Calculated properties

DD-PBE0 on HSE06 geometries run on 3C-SiC [F-43m], Cu on Si's site, 3C polytype, charge 0, spin 3/2, about Td symmetry, nucleus: Si with 4 C at 1.86 to 1.89 Å, 3.09 Å from the atom with the most spin, mean of 12 alike finished: Voronoi spin population of the atom = 0.013 electrons
DD-PBE0 on HSE06 geometries run on monoclinic HfO2 [P21/c, no. 14], Sn_Hf–Sr_Hf pair, charge -1, spin 1/2, about C1 symmetry, nucleus: Sn with 6 O at 1.99 to 2.14 Å, part of the defect, 2.78 Å from the atom with the most spin (remark: this charge is never the stable one) finished: Voronoi spin population of the atom = -0.006 electrons